- clean (001)-oriented monoclinic HfO2 surface, surface Hf atom (bonded to 5 O, and to O of the adsorbate; 0.9 Å below the adsorbate-free surface's top heavy atom) beside intact adsorbed hexafluoroacetylacetone (enol), adsorbed at a surface density of 0.95 × 10¹⁴ per cm²: r2SCAN+rVV10 (remark: the surface is metastable, as it has a lower form; at best metastable, as a reacted form is lower; a bond of the surface opens) min. Hf-O bond distance 2.02 Å, longest Hf–O bond 2.28 Å, Hf–O bond length to the adsorbate 2.16 Å